Computed values

* TiMoSi2(100) slab (space group Pmn21), 7.9 Å thick layer: WC calculated Eg 0.00 eV
* Bi2OS2 (space group P4/nmm), sheet, 1 layer: PBE+D3(BJ) mean distance to the closest neighbouring atom 2.501 Å, vertical height h between the lowest and highest atoms 11.04 Å, cell parameter a 3.937 Å
* RuCuAl2 (space group Cmme), (110) surface, 6.4 Å film: GGA-PBEsol work function φ 4.74 eV
* MnGaGe(001) slab (space group P4/nmm), 11.7 Å thick layer: GGA-PBE (remark: doubtful) spin polarization near the Fermi level 4.96 %
* ordered Ta0.5Nb0.5, (010)-cut slab, approximately 14 Å thick, {110} in cubic notation: PW91 work function φ 4.65 eV
* Na3VO4(100) slab (space group I-42m), 10.0 Å thick layer: GGA-PBEsol ionization potential 5.32 eV
* TiTaAl4 (space group Amm2): optB88-vdW mean density of states in a window of roughly ±0.4 eV centred on EF 0.434 states/eV per atom
* AlIn3Sb3N (space group R3m): GGA-PBEsol mixing enthalpy with respect to P-43m In4Sb3N and P-43m Al4Sb3N -18.61 meV/atom
* LiCoF4(010) slab (space group P21/c), 4.8 Å thick layer: r²SCAN+rVV10 (remark: not the ground state; doubtful: it includes the strain energy of another functional's geometry) surface formation energy 0.65 J/m²
* TiSnS4 (space group P3m1), In substituting for Sn, 1 in 4: LDA (remark: doubtful: the moment doesn't fit the electron count, so bands are partly filled on this k-mesh) cell spin magnetic moment 0.746 Bohr magnetons, largest single-site spin moment (m_max) 0.051 Bohr magnetons
* InGaSe2 (space group R3m): PET-OMAD-S+D3(BJ) (machine-learned potential) c44 11.01 GPa
* gamma-Y2Si2O7 (space group P21/c): GGA-PBEsol E_f -3.33 eV atom⁻¹
* HfSnGe2O8 (space group I-4m2): MS2 CBM effective mass 0.29 m_0
* WVS2Te2 (space group P-6m2): PBE+D3(BJ) E_f -0.54 eV atom⁻¹
* K4MnZnTe4 (space group I222): GGA-PBE B0 18 GPa
* α-Sn(110) slab, 18.8 Å thick hydrogen-passivated film: GGA-PBE film thickness t between the outermost non-hydrogen atom centers 16.34 Å, shortest distance between non-H atoms 2.852 Å
* SnSi5C6 (space group P3m1), neutral silicon vacancy (site 3 of 5), 36-atom supercell: LDA (remark: doubtful: the moment doesn't fit the electron count, so bands are partly filled on this k-mesh) cell spin magnetic moment 1.2 Bohr magnetons, largest single-site spin moment (m_max) 0.471 Bohr magnetons
* CoCl2 (space group P-3m1), ultrathin sheet, 1-layer-thick film: revPBE E_vac − E_CBM 5.35 eV
* SiSe2 (space group Ibam), neutral Se-on-Si antisite, 36-atom cell: HSE calculated largest gap near EF 1.882 eV, calculated HOMO-LUMO gap 1.882 eV [experimental value: undoped SiSe2 (phase not stated): band gap = 2.4 eV]
* Zr3CN (space group R-3), neutral carbon self-interstitial, 30-atom supercell: r²SCAN mean density of states in a window of roughly ±0.4 eV centred on EF 0.487 states/eV per atom
* ZnO (space group F-43m), neutral Zn vacancy, 32-atom cell: GGA-PBE mean outward relaxation of the nearest neighbours around the defect 0.207 Å, largest displacement of a host atom 0.207 Å
* ordered Hf0.5Zr0.5Si(100) slab (space group Pmn21), 7.5 Å thick layer: PW91 work function φ 3.36 eV
* Ge5Si(11-20) slab (space group P3m1), 4.0 Å thick hydrogen-passivated film: GGA-PBE ionization potential 4.97 eV
* HgZnBiBr (space group P3m1): GGA-PBEsol (remark: doubtful) average Fermi velocity 3.502 10⁵ m/s
* ordered Mg0.25Zn0.75O (space group P3m1), neutral magnesium vacancy (site 2 of 2), 48-atom supercell, referenced to the pure elements: GGA-PBEsol energy of formation 8.49 eV
* ordered Hf0.5Zr0.5O2(001) slab (space group P21), 15.6 Å thick layer: WC ionization potential 4.25 eV
* Zr2N2S (space group C2/m), Cl substituting for S, under +2.4% of biaxial strain in the (11-20) plane, 1 in 7: LDA (remark: doubtful: it includes the strain energy of another functional's geometry) substitutional energy 0.02 eV
* CuPt-ordered In0.5Al0.5P(11-20) slab (space group R3m), 6.0 Å thick layer: HSE06@PBE calculated Eg 1.23 eV [experimental value: In0.5Al0.5P (alloy, F-43m): smallest direct gap = 2.61 eV (film, 6e+17 carriers per cm³, p-type cladding layer in laser structure, photoreflectance)]
* Hf2ZrTiO8 (space group P-42m): GGA-PBE maximum phonon frequency at Γ (simulation cell) 717.0 1/cm
* In3PAsSb (space group Imm2), (010) surface, 8.7 Å film: MACE-MPA-0 (machine-learned potential) surface formation energy 0.43 J/m²
* ordered Ge1.5Si1.5N4 (space group R3), neutral nitrogen vacancy (next to 3 Ge), 28-atom supercell: vdW-DF-cx calculated largest gap near EF 1.619 eV, calculated HOMO-LUMO gap 0.000 eV
* tetragonal WSi2(001) slab, 15.7 Å thick layer: GGA-PBE mean distance to the closest neighbouring atom 2.585 Å, slab thickness between the outermost nuclei 14.30 Å, closest atom–atom distance 2.550 Å